First-principles data

According to r2SCAN+rVV10, trigonal SbSiTe₄ (space group P3) has an atomic volume of 32 Å^3/atom.

According to r2SCAN+U, monoclinic CuMnC₂O₆ (space group C2/m) has an atomic volume of 12 Å^3/atom.

According to r2SCAN, Au2GeMoO6 (space group P-4) has an atomic volume of 14 Å^3/atom.

At the r2SCAN+rVV10 level, orthorhombic CuNbSiSb (space group Cmcm) shows an atomic volume of 17 Å^3/atom.

According to r2SCAN, cubic SnAl₃Cu₈Ti₄ (space group Pm-3m) has an atomic volume of 14 Å^3/atom.

At the r2SCAN+rVV10 level, Co3In3P4 (space group P1) (no spin) shows an atomic volume of 17 Å^3/atom.

According to r2SCAN, tetragonal Sn₂RuSc (space group I4/mmm) has an atomic volume of 21 Å^3/atom.

At the r2SCAN level, monoclinic Ti₁₃Sc₁₀N₂₇ (space group Cm) shows an atomic volume of 11 Å^3/atom.